Q: What does PBE+D3(BJ) give for a sheet of molybdenum disulfide (two layers, parallel, S over S)?
A: The E_vac − E_VBM is 5.7 eV.

Task: estimate the PBE+D3(BJ) result for a sheet of SnZnSe2 (two layers, parallel, Se over Se) (remark: doubtful).
Answer: electron affinity χ 5.6 eV

Q: What does DFT-PBE give for K₂La₂BiSb [#44] (1 + 1 superlattice)?
A: The calculated E_gap is 0.0 eV.

Q: What does PET-OMAD-S (machine-learned potential) give for ordered Cd₀.₅Zn₀.₅S₀.₅Se₀.₅ [#156]?
A: The formation energy is -0.7 eV atom⁻¹.

Task: estimate the DFT-r2SCAN result for CoNi2Cu3 [P3m1].
Answer: net magnetic moment μ 0.5 μ_B/atom

Q: What does DFT-r2SCAN give for ordered SnS₀.₅Se₀.₂₅Te₀.₂₅ [#6] (remark: doubtful: it includes the strain energy of another functional's geometry)?
A: The formation energy is -0.4 eV atom⁻¹.

Task: estimate the DFT-r2SCAN result for FeNi₂ [#187].
Answer: calculated E_gap 0.0 eV

Q: What does DFT-PBE give for ordered Ge₀.₅Sn₀.₂₅Si₀.₂₅O₂ [#1] (1 + 1 superlattice)?
A: The average ε∞ is 2.863 and the isotropically averaged refractive index n(λ → ∞) is 1.692.

Task: estimate the DFT-PBEsol result for B₂PSb [#160].
Answer: mass per unit volume 4.952 g/cm3, ⟨dNN⟩ 2.026 Å, lattice constant a 3.452 Å, length of lattice vector c 16.99 Å and average nearest-neighbor distance around P (CN = 4) 2.042 Å

Task: estimate the SevenNet-l3i5 (machine-learned potential) result for B2 MgLi [#221].
Answer: V/N 20 Å^3/atom

Task: estimate the DFT (LDA) result for a sheet of BiSbSe₃ (remark: doubtful: it includes the strain energy of another functional's geometry).
Answer: formation energy -0.2 eV atom⁻¹

Q: What does GFN1-xTB (tight binding) give for Pb₃CdTe₂Se₂ [#8] (1 + 1 superlattice)?
A: The V/N is 28 Å^3/atom.